Simulation summary

| formula | system | functional | remark | result |
|---|---|---|---|---|
| amorphous HfO2 film surface with an areal OH density of 6.7/nm² | reaction O-H* + HfCpCl3 → O-HfCl3* + CpH (HfCpCl3 = trichloro(cyclopentadienyl)hafnium) at a full inhibitor layer of aniline (bound by aniline + OH* → C6H6N* + H2O; 4.2 per nm²), less one molecule per cell,, 1.19 nm² of surface per supercell | optB88-vdW//r²SCAN+rVV10 | not checked against measurements; one patch of a glass that a learned potential made | apparent activation energy relative to the separated reactants 0.49 eV; Ea from the adsorbed state 1.45 eV; ΔETS, inhibited minus uninhibited surface, each at its best site 1.66 eV; ΔE, separated reactants → adsorbed products -0.11 eV; reaction energy including product desorption, relative to the separated reactants 0.31 eV |
| amorphous Al2O3 film surface with an areal OH density of 7.2/nm² | reaction O-H* + MoO2(acac)2 → O-MoO2(acac)* + Hacac (MoO2(acac)2 = bis(acetylacetonato)dioxomolybdenum) at a full inhibitor layer of bis(dimethylamino)dimethylsilane (bound by SiMe2(NMe2)2 + H* → SiC4H12N* + C2H7N; 1.8 per nm²), at a gas pressure of 10 Pa, in a 1.11 nm² simulation cell | transition-state theory on HSE06-D3(BJ)//r²SCAN+rVV10 | not checked against measurements; a higher saddle may lie on the way; an unconfirmed saddle; one patch of a glass that a learned potential made; the slab has a lower form; with estimated vibrations | log10 of the reverse rate constant in s⁻¹ at 250 °C -2.7; lg of the reactive collision probability at the surface at 250 °C -9.3 |
| clean ruthenium (0001) surface | tetrakis(dimethylamido)hafnium adsorbed on a full inhibitor layer of benzenethiol (bound by PhSH → C6H5S* + ½ H2; 1.9 per nm²), less one molecule per cell,, 1.57 nm² of surface per supercell | optB88-vdW//r²SCAN+rVV10 | not checked against measurements; the inhibitors move aside, over an unknown barrier | molecular E_ads, negative for exothermic adsorption -2.22 eV |
| amorphous SiO2 film surface with an areal OH density of 4.1/nm² | reaction O-H* + CCTBA → O-Co2(CO)6(C6H10·H)* (CCTBA = dicobalt hexacarbonyl tert-butylacetylene) at a full inhibitor layer of (dimethylamino)trimethylsilane (bound by SiMe3(NMe2) + H* → SiC3H9* + C2H7N; 2.8 per nm²), at a gas pressure of 10 Pa, in a 1.45 nm² simulation cell | transition-state theory on rev-vdW-DF2//r²SCAN+rVV10 | not checked against measurements; a structure isn't fully relaxed; from a constrained structure, not a true saddle; one patch of a glass that a learned potential made; other bonds change too; the final products' energy is unknown; the slab has a lower form; with estimated vibrations | lg(r_net / s⁻¹) per site, competing pathways excluded, T = 150 °C -49.8; lg(r_net / s⁻¹) per site, competing pathways excluded, T = 250 °C -40.9; lg(r_net / s⁻¹) per site, competing pathways excluded, T = 350 °C -34.9 |
| clean tungsten (110) surface | reaction HfCl4 → HfCl3* + Cl* at a full inhibitor layer of acetone (bound by acetone → C3H5O* + ½ H2; 4.7 per nm²), less one molecule per cell,, at a gas pressure of 10 Pa, in a 1.48 nm² simulation cell | transition-state theory on rev-vdW-DF2//r²SCAN+rVV10 | not checked against measurements; a lower path may exist; from a constrained structure, not a true saddle; no saddle was found; the product can fall back, so it assumes a further step that takes 1 s; with estimated vibrations | lg(r_net / s⁻¹) per site, competing pathways excluded, T = 150 °C -8.0; lg(r_net / s⁻¹) per site, competing pathways excluded, T = 250 °C -9.2; lg(r_net / s⁻¹) per site, competing pathways excluded, T = 350 °C -9.9 |
| clean copper (111) surface | reaction Hf(OiPr)4 → C12H27HfO4* + H* (by C-H scission; Hf(OiPr)4 = tetraisopropoxohafnium) at a full inhibitor layer of acetic acid (bound by AcOH → C2H3O2* + ½ H2; 6.7 per nm²), less one molecule per cell,, at a gas pressure of 10 Pa, in a 1.48 nm² simulation cell | transition-state theory on r²SCAN+rVV10 | not checked against measurements; the inhibitors move aside, over an unknown barrier; with estimated vibrations | Arrhenius activation energy for reaction from the adsorbed state (250 °C) 0.45 eV; log10 of the pre-exponential factor for the reaction from the adsorbed state in s⁻¹ at 250 °C 12.5; lg(k/s⁻¹) for the reaction starting from the adsorbed state, 250 °C 8.1; log10 of the reverse rate constant in s⁻¹ at 250 °C 6.4; lg of the reactive collision probability at the surface at 250 °C -4.1 |
| Si(100)-(2×1), with one H on each dimer atom, carrying the product of Si-H* + MoO2Cl2 → Si-MoO2Cl* + HCl (with one of its O inserted into a bond of the surface) | reaction MoOCl(μ-O)* + H2 → MoHCl(OH)(μ-O)*, 1.18 nm² of surface per supercell | HSE06-D3(BJ)//r²SCAN+rVV10 | not checked against measurements; a barrierless path may exist; a spin crossing wasn't calculated; a structure isn't fully relaxed; its electronic state is in doubt; the path was followed in a higher electronic state; the precursor's own reaction is doubtful | apparent activation energy relative to the separated reactants 0.82 eV |
| bare TiN(100) | reaction PC4H10O3* → C4H8 + PH2O3* at a full inhibitor layer of butylphosphonic acid (bound by BuPO3H2 → PC4H10O3* + ½ H2; 5.6 per nm²), 1.78 nm² cell | RPBE//r²SCAN+rVV10 | r2SCAN+rVV10 missed its lab check on layers' densities and losses; other bonds change too; the products may lie far above their lowest places | ΔE_rxn to the adsorbed products 0.53 eV |
| Cl-terminated Si0.5Ge0.5(100)-(2×1) (one Cl per dimer atom) | reaction GeCl4 → GeCl3* + Cl* (opening one of the surface's Si-Ge bonds), 1.22 nm² of surface per supercell | optB88-vdW//r²SCAN+rVV10 | r2SCAN+rVV10 missed its lab check on barriers; a lower path may exist; one random arrangement of the alloy | Ea from the adsorbed state 2.51 eV; apparent activation energy relative to the separated reactants 2.10 eV |
| model of the native oxide film on cobalt, wurtzite CoO(0001) with bridging OH at a surface density of 5.7 nm⁻² | bis(ethylcyclopentadienyl)ruthenium adsorbed on a full inhibitor layer of 3-hexyne (bound by hexyne + H* → C6H11*; 2.8 per nm²), 1.40 nm² of surface per supercell | optB88-vdW//r²SCAN+rVV10 | not checked against measurements; this method nearly closes the oxide's gap | molecular E_ads, negative for exothermic adsorption -0.86 eV |
| clean molybdenum (110) surface | reaction C4H9S* + H2 → BuSH + H* at a full inhibitor layer of butanethiol (bound by BuSH → C4H9S* + ½ H2; 5.9 per nm²), at a gas pressure of 10 Pa, in a 1.54 nm² simulation cell | transition-state theory on optB88-vdW//r²SCAN+rVV10 | r2SCAN+rVV10 missed its lab check on layers' densities and losses; a higher saddle may lie on the way; an upper limit; the loss may only thin the layer | lg(r_net / s⁻¹) per site, competing pathways excluded, T = 150 °C -15.1; lg(r_net / s⁻¹) per site, competing pathways excluded, T = 250 °C -10.6; lg(r_net / s⁻¹) per site, competing pathways excluded, T = 350 °C -7.6; lg(r_net / s⁻¹) per site, competing pathways excluded, T = 450 °C -5.4 |
| amorphous WO3 with 4.1 OH per nm² (a model of tungsten's native oxide), carrying the product of Ru(PhEt)(Et-chd) → Ru(PhEt)* + Et-chd | reaction Ru(PhEt)* + H2 → RuH(PhEt)* + H* (with that H on an atom that held the fragment), 1.46 nm² cell, gas at 10 Pa | transition-state theory on r²SCAN+rVV10 | not checked against measurements; a lower path may exist; one patch of a glass that a learned potential made; the precursor's own reaction is doubtful | Arrhenius activation energy for reaction from the adsorbed state (250 °C) 0.57 eV; log10 of the pre-exponential factor for the reaction from the adsorbed state in s⁻¹ at 250 °C 12.2; lg(k/s⁻¹) for the reaction starting from the adsorbed state, 250 °C 6.7; log10 of the reverse rate constant in s⁻¹ at 250 °C 8.8; log10 of forward reaction events per site per second at 250 °C, disregarding the reverse reaction -1.1 |
| β-Si3N4(0001) with 6.0 OH and 6.0 NH per nm², carrying the product of O-H* + Ru(EtCp)(NC4H4) → O-Ru(EtCp)* + pyrrole | H2 adsorbed, 1.50 nm² of surface per supercell | r²SCAN+rVV10 | the slab has a lower form | dipole moment change per cell upon adsorption (positive end outward = positive) 0.13 e Å; shift in the adsorption energy due to zero-point vibrations 0.15 eV; harmonic adsorption entropy at 250 °C and 1 bar -120 J/(mol K) |
| clean TiN(100) vs. amorphous Si3N4 (4.3 NH2/nm², 4.3 NH/nm²) | initial uptake of dicarbonyl(cyclopentadienyl)(ethyl)ruthenium with no inhibitor, precursor gas at 10 Pa | transition-state theory on r²SCAN+rVV10 (no better than guessing on published processes) | this method missed its lab check on sticking probabilities; first steps on ideal surfaces, not a film's selectivity; one patch of a glass that a learned potential made; the slab has a lower form; this approach missed its lab check on selectivity; uptake on TiN(100) may be too high | log₁₀ of the uptake-rate ratio of TiN(100) to Si3N4 at 150 °C 11.9 |